Calculated properties

Q: What does r²SCAN give for an O atom (bonded to 2 In and 1 Ga; 2.87 Å from the defect) at interstitial H (charge +1; as a hydroxyl; nearest metals Ga at 2.3 Å, Zn at 2.5 Å, In at 2.7 Å, Ga at 2.7 Å and Zn at 2.8 Å) in a-In–Ga–Zn–O with cation ratio In:Ga:Zn = 2:1:1 (remark: such values missed their lab check; a learned potential made the glass)?
A: The ¹⁷O quadrupole coupling constant (C_Q) is 5.34 MHz and the asymmetry parameter of the nuclear quadrupole interaction is 0.65.

Task: estimate the r²SCAN result for an O atom (bonded to 1 In, 1 Ga and 2 Zn; 2.60 Å from the defect) at an O vacancy holding two H (charge +2; as one H on metal and a hydroxyl; the missing O was bonded to 2 In, 1 Ga and 1 Zn; nearest metals Ga at 1.9 Å, In at 2.2 Å, In at 2.6 Å, Zn at 2.6 Å and Zn at 3.5 Å) in InGaZnO4 (amorphous, low density, 4.75 g/cm³) (remark: such values missed their lab check; a learned potential made the glass; the sign means little, as η is near 1).
Answer: ¹⁷O quadrupole coupling constant (C_Q) -2.45 MHz and asymmetry parameter of the nuclear quadrupole interaction 0.96

Q: What does HSE06 on r2SCAN geometries give for an O atom (bonded to 4 Zn at 1.91 to 2.02 Å) (the lower in coupling of 2 such) in gallium zinc oxide (amorphous, 1 Ga per 5 Zn) (defect-free, quenched sample 2) (remark: such values missed their lab check; a learned potential made the glass)?
A: The ¹⁷O quadrupole coupling constant (C_Q) is -1.93 MHz.

Q: What does HSE06 on r2SCAN geometries give for an O atom (bonded to 2 Ga and 1 Zn at 1.84 to 1.91 Å) in amorphous In-Ga-Zn oxide (In:Ga:Zn = 1:4:1) (defect-free, quenched sample 1) (remark: such values missed their lab check; a learned potential made the glass)?
A: The ¹⁷O quadrupole coupling constant (C_Q) is 5.25 MHz.